polar orthorhombic (Pca21) HfO2 with Ba on 3.12% of the cation sites and W on 3.12% of the cation sites, stress-free, one quasi-random Hf30BaWO64 cell; hybrid DFT (HSE06) (remark: not checked against measurements); BH 176 GPa; modulus of rigidity (Hill average) 102 GPa
amorphous Ga-Zn oxide (Ga:Zn = 1:5), O atom (bonded to 2 Ga and 1 Zn; 3.36 Å from the defect) at an O vacancy (charge 0; the missing O was bonded to 1 Ga and 3 Zn; nearest metals Zn at 1.6 Å, Ga at 1.6 Å, Zn at 2.4 Å, Zn at 2.4 Å and Ga at 3.2 Å); HSE06 on r2SCAN geometries (remark: such values missed their lab check; a learned potential made the glass); C_Q(¹⁷O) 4.94 MHz